DFT results

## atomic molybdenum on the Mo(110) surface precovered with iodine at 6.2 atoms/nm², surface cell area 1.12 nm²
rev-vdW-DF2 results
shortest bond from adsorbate Mo to surface Mo: 2.38 Å